Within HSE06 on r2SCAN geometries, an O vacancy holding one H (charge 0; as H on metal; the missing O was bonded to 3 Ga; nearest metals Ga at 1.8 Å, Ga at 2.2 Å, Ga at 2.2 Å, Ga at 3.0 Å and Ga at 3.2 Å) in a-Ga2O3 (remark: not checked against measurements; a learned potential made the glass; this form is never the stable one in HSE06) is found to have a standard deviation of the whole ESR pattern from In, Ga and H hyperfine splittings of 171.5 mT, a standard deviation of the whole ESR pattern from In, Ga and H hyperfine splittings (without the nucleus that adds most) of 49.4 mT and a participation ratio of the spin (as a share of a cell of about 180 atoms) of 0.021.
Interstitial H (charge 0; as H on metal; nearest metals Zn at 1.8 Å, Zn at 2.4 Å, Zn at 2.4 Å, Zn at 2.7 Å and Zn at 3.1 Å) in amorphous indium gallium zinc oxide with an atomic ratio of In:Ga:Zn = 1:1:2 was studied in r²SCAN (remark: not checked against measurements; a learned potential made the glass; this form is never the stable one in HSE06), where its standard deviation of the whole ESR pattern from In, Ga and H hyperfine splittings equals 17.4 mT, its standard deviation of the whole ESR pattern from In, Ga and H hyperfine splittings (without the nucleus that adds most) equals 3.3 mT and its participation ratio of the spin (as a share of a cell of about 160 atoms) equals 0.036.
An O vacancy (charge +1; the missing O was bonded to 2 Ga and 1 Zn; nearest metals Ga at 1.8 Å, Zn at 2.0 Å, Ga at 2.6 Å, Ga at 3.0 Å and Zn at 3.5 Å) in amorphous InGaZnO4 (cooled at 3 K/ps) was studied in r²SCAN (remark: not checked against measurements; a learned potential made the glass; this form is never the stable one in HSE06), where its standard deviation of the whole ESR pattern from In, Ga and H hyperfine splittings equals 105.6 mT, its standard deviation of the whole ESR pattern from In, Ga and H hyperfine splittings (without the nucleus that adds most) equals 6.8 mT and its participation ratio of the spin (as a share of a cell of about 170 atoms) equals 0.030.
Within LAK on r2SCAN geometries, an O vacancy (charge +1; the missing O was bonded to 2 Ga and 1 Zn; nearest metals Ga at 1.5 Å, Ga at 1.6 Å, Zn at 3.0 Å, Zn at 3.1 Å and Zn at 3.5 Å) in amorphous indium gallium zinc oxide with an atomic ratio of In:Ga:Zn = 1:3:6 (remark: not checked against measurements; a learned potential made the glass; this form is never the stable one in HSE06) is found to have a standard deviation of the whole ESR pattern from In, Ga and H hyperfine splittings of 67.0 mT, a standard deviation of the whole ESR pattern from In, Ga and H hyperfine splittings (without the nucleus that adds most) of 28.4 mT and a participation ratio of the spin (as a share of a cell of about 150 atoms) of 0.056.
Within LAK on r2SCAN geometries, an O vacancy holding one H (charge 0; as H on metal; the missing O was bonded to 3 In and 1 Ga; nearest metals In at 1.8 Å, In at 1.9 Å, In at 2.5 Å, In at 3.3 Å and In at 3.4 Å) in amorphous indium gallium zinc oxide with an atomic ratio of In:Ga:Zn = 4:1:1 (remark: not checked against measurements; a learned potential made the glass; it may ionize in a larger cell; this form is never the stable one in HSE06) is found to have a standard deviation of the whole ESR pattern from In, Ga and H hyperfine splittings of 238.9 mT, a standard deviation of the whole ESR pattern from In, Ga and H hyperfine splittings (without the nucleus that adds most) of 156.1 mT and a participation ratio of the spin (as a share of a cell of about 170 atoms) of 0.055.
An O vacancy (charge +1; the missing O was bonded to 1 In and 2 Ga; nearest metals Ga at 1.7 Å, In at 2.1 Å, Ga at 2.5 Å, In at 3.1 Å and Ga at 3.6 Å) in amorphous indium gallium oxide with an atomic In:Ga ratio of 1:2 was studied in LAK on r2SCAN geometries (remark: not checked against measurements; a learned potential made the glass; this form is never the stable one in HSE06), where its standard deviation of the whole ESR pattern from In, Ga and H hyperfine splittings equals 143.7 mT, its standard deviation of the whole ESR pattern from In, Ga and H hyperfine splittings (without the nucleus that adds most) equals 56.6 mT and its participation ratio of the spin (as a share of a cell of about 180 atoms) equals 0.044.
Within HSE06 on r2SCAN geometries, an O vacancy holding one H (charge 0; as H on metal; the missing O was bonded to 1 Ga and 2 Zn; nearest metals Ga at 1.8 Å, Zn at 1.9 Å, Zn at 2.1 Å, Zn at 3.0 Å and Ga at 3.4 Å) in amorphous gallium zinc oxide with an atomic Ga:Zn ratio of 1:2 (remark: not checked against measurements; a learned potential made the glass; this form is never the stable one in HSE06) is found to have a standard deviation of the whole ESR pattern from In, Ga and H hyperfine splittings of 1.6 mT, a standard deviation of the whole ESR pattern from In, Ga and H hyperfine splittings (without the nucleus that adds most) of 1.2 mT and a participation ratio of the spin (as a share of a cell of about 160 atoms) of 0.036.
An O vacancy (charge +1; the missing O was bonded to 2 In and 1 Zn; nearest metals In at 2.0 Å, Zn at 2.1 Å, In at 2.2 Å, Ga at 3.5 Å and In at 3.5 Å) in amorphous indium gallium zinc oxide with an atomic ratio of In:Ga:Zn = 4:2:3 was studied in LAK on r2SCAN geometries (remark: not checked against measurements; a learned potential made the glass; it may ionize in a larger cell; this form is never the stable one in HSE06), where its standard deviation of the whole ESR pattern from In, Ga and H hyperfine splittings equals 349.6 mT, its standard deviation of the whole ESR pattern from In, Ga and H hyperfine splittings (without the nucleus that adds most) equals 105.0 mT and its participation ratio of the spin (as a share of a cell of about 170 atoms) equals 0.056.